{"formula": "SrPd₃In₃", "sg": "P6₃/m", "xc": "DFT (r2SCAN)", "minimum palladium–indium bond distance d_min [angstrom]": 2.68, "minimum strontium–palladium bond distance d_min [angstrom]": 3.07}
{"formula": "C₈H₁₄Cl₂N₂O₂Pd", "sg": "P1̄", "xc": "r2SCAN+rVV10", "minimum hydrogen–carbon bond distance d_min [angstrom]": 1.09, "minimum nitrogen–carbon bond distance d_min [angstrom]": 1.28, "minimum carbon–oxygen bond distance d_min [angstrom]": 1.33, "minimum nitrogen–palladium bond distance d_min [angstrom]": 2.00, "minimum palladium–chlorine bond distance d_min [angstrom]": 2.31}
{"formula": "C₄H₈Cl₄O₂Re", "sg": "C2/c", "xc": "r2SCAN+rVV10", "minimum hydrogen–carbon bond distance d_min [angstrom]": 1.09, "minimum carbon–oxygen bond distance d_min [angstrom]": 1.47, "minimum rhenium–oxygen bond distance d_min [angstrom]": 1.66, "minimum rhenium–chlorine bond distance d_min [angstrom]": 2.31}
{"formula": "Li₃ClF₂", "sg": "Immm", "xc": "DFT (r2SCAN)", "minimum lithium–fluorine bond distance d_min [angstrom]": 1.94, "minimum lithium–chlorine bond distance d_min [angstrom]": 2.56}
{"formula": "K₆CoS₄", "sg": "P6₃mc", "xc": "r2SCAN+rVV10", "minimum cobalt–sulfur bond distance d_min [angstrom]": 2.36, "minimum potassium–sulfur bond distance d_min [angstrom]": 3.10}
{"formula": "Sc₅Rh₄Cu", "sg": "P4/mmm", "xc": "DFT (r2SCAN)", "minimum scandium–rhodium bond distance d_min [angstrom]": 2.78, "minimum scandium–copper bond distance d_min [angstrom]": 2.81}
{"formula": "KTl2RhBr6", "sg": "P21/c", "xc": "r2SCAN+rVV10", "minimum rhodium–bromine bond distance d_min [angstrom]": 2.49, "minimum potassium–bromine bond distance d_min [angstrom]": 3.16, "minimum thallium–bromine bond distance d_min [angstrom]": 3.24}
{"formula": "ZrTi₂Nb₂", "sg": "P2/c", "xc": "DFT (r2SCAN)", "NN Nb–Nb separation [angstrom]": 2.64, "minimum titanium–niobium bond distance d_min [angstrom]": 2.70, "minimum zirconium–titanium bond distance d_min [angstrom]": 2.85}
{"formula": "Na₂Pb₂InBr₇", "sg": "Imm2", "xc": "r2SCAN+rVV10", "minimum sodium–bromine bond distance d_min [angstrom]": 2.94, "minimum lead–bromine bond distance d_min [angstrom]": 2.95, "minimum indium–bromine bond distance d_min [angstrom]": 3.29}
{"formula": "Mo₃Ru₂N", "sg": "P4₁32", "xc": "DFT (r2SCAN)", "minimum molybdenum–nitrogen bond distance d_min [angstrom]": 2.12, "NN Ru–Ru separation [angstrom]": 2.53}
{"formula": "C4H14N2O10S2V", "sg": "P-1", "xc": "r2SCAN+U+rVV10", "minimum hydrogen–oxygen bond distance d_min [angstrom]": 0.99, "minimum nitrogen–hydrogen bond distance d_min [angstrom]": 1.03, "minimum hydrogen–carbon bond distance d_min [angstrom]": 1.08, "minimum oxygen–sulfur bond distance d_min [angstrom]": 1.45, "minimum vanadium–oxygen bond distance d_min [angstrom]": 1.58}
{"formula": "B2 MgTl", "sg": "Pm-3m", "xc": "DFT (r2SCAN)", "minimum magnesium–thallium bond distance d_min [angstrom]": 3.14}